- Zr2TiSiO8 (C222): HLE17 computed E_gap 2.45 eV
- AsPO2F6 (P-1): rVV10 computed E_gap 4.05 eV
- TlAlO2 (P6_3/mmc): HSE06 computed E_gap 0.00 eV
- zinc oxide (F-43m), +1.2% [001] uniaxial strain: QSGW computed E_gap 3.82 eV; vs experiment: unstrained ZnO (zinc blende, F-43m): band gap 3.27 eV
- Al2Ga2P2AsSb (Pmm2): HISS computed E_gap 1.47 eV
- AgBS2 (I-42d), (001) biaxial strain, ε = -3%: PBEsol+D3(BJ) computed E_gap 1.95 eV
- Rb2PoI6 (I4/m): SG4 computed E_gap 1.87 eV
- A15 V3Sn (Pm-3n), -1.5% [110] uniaxial strain: HSE06 computed E_gap 0.00 eV; vs experiment: unstrained V3Sn (A15, Pm-3n): band gap 0 eV (a metal, no gap)
- MnZnSe2 (P-4m2): LDA+U computed E_gap 1.49 eV
- BaTiRhP2 (F222): vdW-DF computed E_gap 0.00 eV
- Al2PAs (P3m1), +3% uniaxial strain along [0001]: DD-r2SCANH computed E_gap 2.45 eV
- Ca3PBr3 (Pm-3m), -0.5% [001] uniaxial strain: HSE06 computed E_gap 2.49 eV